Crystal	System	Method	Remark	Energy of the molecule beside the bond before it reacts (relative to the free gas and the empty glass) [eV]
hydrogenated amorphous silicon-carbon alloy (a-SiC:H) with 42 at.% H (model composition Si40C44H60)	reaction Si-CH3 + H2S → Si-SH + CH4 of one molecule with one Si-CH3 bond, for cleavage of one typical Si–C bond of length 1.89 Å, Si center bound to 4 C, departing C bound to 3 H and 1 Si, angles at C of 111°, 111° and 112° to the bond	r²SCAN on r²SCAN+rVV10 geometries	not checked against measurements; the glass is a bond-switching model	1.19
low-k organosilicate glass (SiCOH) with a 1:3 CH3:Si ratio (Si30C10O55H30 supercell)	reaction Si-O + H2S → Si-SH + H-O of one molecule with one Si-O bond, for one 1.63 Å Si–O bond chosen for its low-energy transition state, attacked Si coordinated by 4 O, leaving O by 2 Si, Si–O–Si angle 126°	PBE0-D3(BJ) on r²SCAN+rVV10 geometries	not checked against measurements; the glass is a bond-switching model	-0.48
BSG oxide with a 4:15 B-to-Si atomic ratio (simulation cell Si30B8O72)	reaction Si-O + HCl → Si-Cl + H-O of one molecule with one Si-O bond, attack at the Si of one SiO4 unit, 1.62 Å bond taken as typical, leaving O shared by 2 Si with a bridging angle of 130°	PBE0-D3(BJ) on r²SCAN+rVV10 geometries	not checked against measurements; the glass is a bond-switching model	0.67
HfSiO4 with an amorphous structure	reaction Si-O + HBr → Si-Br + H-O of one molecule with one Si-O bond, attack at the Si of one SiO4 unit, 1.62 Å bond taken as typical, leaving O shared by 2 Si with a bridging angle of 138°	PBE0-D3(BJ) on r²SCAN+rVV10 geometries	not checked against measurements; a learned potential made the glass; the search is unsure in glasses with a metal	0.13
PSG with a 1:8 P:Si atomic ratio (modeled as Si32P4O74)	reaction P-O + HBr → P-Br + H-O of one molecule with one P-O bond, one typical site, d(P–O) = 1.54 Å, ∠P–O–Si = 157°, attacked P coordination 4 O, leaving O coordination 1 P + 1 Si	r²SCAN+rVV10	not checked against measurements; the glass is a bond-switching model	-0.43
ZrO2 glass	reaction Zr-O + H2S → Zr-SH + H-O of one molecule with one Zr-O bond, for one 2.01 Å Zr–O bond chosen for its low-energy transition state, attacked Zr coordinated by 6 O, leaving O by 3 Zr, Zr–O–Zr angles 99° and 151° to that bond	PBE0-D3(BJ) on r²SCAN+rVV10 geometries	not checked against measurements; a learned potential made the glass; other bonds change too; the search is unsure in glasses with a metal	0.87
amorphous GeS2	reaction S-S + HCl → S-Cl + H-S of one molecule with one S-S bond, at one 2.06 Å bond picked as typical, with the attacked S bonded to 1 S and 1 Ge, and the leaving S to 1 S and 1 Ge at an angle of 95° to the bond	r²SCAN+rVV10	not checked against measurements; a learned potential made the glass	-0.14
Zr2Al2O7 with an amorphous structure	reaction Zr-O + H2 → Zr-H + H-O of one molecule with one Zr-O bond, at one representative 2.21 Å Zr–O bond, attacked Zr coordinated by 7 O, leaving O by 2 Al and 1 Zr at 97° and 139° to that bond	rev-vdW-DF2 on r²SCAN+rVV10 geometries	not checked against measurements; a learned potential made the glass; the search is unsure in glasses with a metal	1.14
silicon-rich hydrogenated amorphous silicon nitride (SiN:H) with 13% H (modelled as Si52N56H16)	reaction Si-Si + H2 → Si-H + H-Si of one molecule with one Si-Si bond, at one 2.37 Å bond picked as typical, with the attacked Si bonded to 2 N and 2 Si, and the leaving Si to 1 H, 2 N and 1 Si at angles of 100°, 114° and 119° to the bond	rev-vdW-DF2 on r²SCAN+rVV10 geometries	not checked against measurements; the glass is a bond-switching model	-0.12
SiOₓ glass (x = 1.5, simulated as Si44O66)	reaction Si-O + HCl → Si-Cl + H-O of one molecule with one Si-O bond, single bond of length 1.66 Å chosen for a low saddle-point energy, nearest neighbours 2 O and 2 Si for the attacked Si and 2 Si for the leaving O, angle at the latter 145°	PBE0-D3(BJ) on r²SCAN+rVV10 geometries	not checked against measurements; the glass is a bond-switching model	-0.39
TiSi2O6 with an amorphous structure	reaction Si-O + H2O → Si-OH + H-O of one molecule with one Si-O bond, one typical site, d(Si–O) = 1.61 Å, ∠Si–O–Ti = 139°, attacked Si coordination 4 O, leaving O coordination 1 Si + 1 Ti	r²SCAN+rVV10	not checked against measurements; a learned potential made the glass; other bonds change too; the search is unsure in glasses with a metal; counted from a lower form of the glass	-0.55
SiO2 in a low-density amorphous state	reaction Si-O + NH3 → Si-NH2 + H-O of one molecule with one Si-O bond, for one 1.63 Å Si–O bond chosen for its low-energy transition state, attacked Si coordinated by 4 O, leaving O by 2 Si, Si–O–Si angle 125°	r²SCAN+rVV10	not checked against measurements; the glass is a bond-switching model	-0.86
amorphous H12Si108 (a-Si:H, 10 at.% H)	reaction Si-H + HBr → Si-Br + H2 of one molecule with one Si-H bond, bond length 1.5 Å (site chosen for a low product energy), attacked Si bonded to 1 H and 3 Si, leaving H bonded to 1 Si	r²SCAN+rVV10	not checked against measurements; a learned potential made the glass; some cells of the glass have a lower form	0.28
organosilica glass (SiCOH) with equimolar CH3 and Si (model composition Si22C22O33H66)	reaction Si-CH3 + H2S → Si-SH + CH4 of one molecule with one Si-CH3 bond, for one representative 1.85 Å Si–C bond, attacked Si coordinated by 3 O and 1 C, leaving C by 3 H and 1 Si, at 110°, 111° and 112° to the breaking bond	PBE0-D3(BJ) on r²SCAN+rVV10 geometries	not checked against measurements; the glass is a bond-switching model	-0.44
amorphous Y2Si2O7	reaction Y-O + NH3 → Y-NH2 + H-O of one molecule with one Y-O bond, at one 2.26 Å bond picked for a low transition state and for a low product, with the attacked Y bonded to 8 O, and the leaving O to 1 Si and 2 Y at angles of 98° and 141° to the bond	r²SCAN on r²SCAN+rVV10 geometries	not checked against measurements; a learned potential made the glass; other bonds change too; the search is unsure in glasses with a metal	-0.50
GeSe2 with an amorphous structure	reaction Ge-Se + HCl → Ge-Cl + H-Se of one molecule with one Ge-Se bond, for one 2.44 Å Ge–Se bond chosen for its low-energy transition state, attacked Ge coordinated by 2 Se, leaving Se by 2 Ge, Ge–Se–Ge angle 94°	PBE0-D3(BJ) on r²SCAN+rVV10 geometries	not checked against measurements; a learned potential made the glass	-0.26
ZnSnO3 with an amorphous structure	reaction Zn-O + H2 → Zn-H + H-O of one molecule with one Zn-O bond, for one 2.07 Å bond taken as typical, with O (coordinated to 3 Zn and 1 Sn, at 80°, 109° and 125° to the bond) displaced from the attacked Zn (4-fold coordinated by O)	PBE0-D3(BJ) on r²SCAN+rVV10 geometries	not checked against measurements; a learned potential made the glass; other bonds change too; the search is unsure in glasses with a metal; the energy may include a settling of the glass	0.51
Y2O3 with an amorphous structure	reaction Y-O + NH3 → Y-NH2 + H-O of one molecule with one Y-O bond, for a single typical 2.44 Å bond, target Y 6-fold coordinated by O, leaving O 4-fold by Y at 100°, 106° and 142° to the bond	PBE0-D3(BJ) on r²SCAN+rVV10 geometries	not checked against measurements; a learned potential made the glass; other bonds change too; the search is unsure in glasses with a metal; counted from a lower form of the glass	-0.13
Si4O5N2 with an amorphous structure	reaction Si-N + HCl → Si-Cl + H-N of one molecule with one Si-N bond, attack on Si bonded to 2 O and 2 N, at one 1.75 Å bond chosen for a low-energy TS, the leaving N linking 3 Si with angles of 115° and 129° to that bond	r²SCAN on r²SCAN+rVV10 geometries	not checked against measurements; a learned potential made the glass	-0.20
Si42C10O64 model of amorphous silicon oxycarbide containing 9 at.% carbon and no hydrogen	reaction Si-O + CH3OH → Si-OCH3 + H-O of one molecule with one Si-O bond, attack at the Si of one SiO4 unit, 1.63 Å bond taken as typical, leaving O shared by 2 Si with a bridging angle of 134°	r²SCAN on r²SCAN+rVV10 geometries	not checked against measurements; the glass is a bond-switching model	-0.28
amorphous CaMgSi2O6	reaction Ca-O + NH3 → Ca-NH2 + H-O of one molecule with one Ca-O bond, at one 2.44 Å bond picked as typical, with the attacked Ca bonded to 5 O, and the leaving O to 1 Si, 1 Mg and 2 Ca at angles of 90°, 95° and 123° to the bond	PBE0-D3(BJ) on r²SCAN+rVV10 geometries	not checked against measurements; a learned potential made the glass; the search is unsure in glasses with a metal	0.28
amorphous GeSe	reaction Ge-Se + NH3 → Ge-NH2 + H-Se of one molecule with one Ge-Se bond, at one 2.4 Å bond picked as typical, with the attacked Ge bonded to 2 Se and 2 Ge, and the leaving Se to 2 Ge at an angle of 96° to the bond	r²SCAN on r²SCAN+rVV10 geometries	not checked against measurements; a learned potential made the glass; other bonds change too	0.11
Hf2Si2O5N2 with an amorphous structure	reaction Si-O + HCl → Si-Cl + H-O of one molecule with one Si-O bond, at one 1.6 Å bond picked for a low transition state and for a low product, with the attacked Si bonded to 3 O and 1 N, and the leaving O to 1 Si and 1 Hf at an angle of 137° to the bond	PBE0-D3(BJ) on r²SCAN+rVV10 geometries	not checked against measurements; a learned potential made the glass; the search is unsure in glasses with a metal	0.14
amorphous La2O3	reaction La-O + NH3 → La-NH2 + H-O of one molecule with one La-O bond, at one 2.55 Å bond picked for a low transition state, with the attacked La bonded to 6 O, and the leaving O to 4 La at angles of 89°, 94° and 122° to the bond	r²SCAN on r²SCAN+rVV10 geometries	not checked against measurements; a learned potential made the glass; other bonds change too; the search is unsure in glasses with a metal	0.16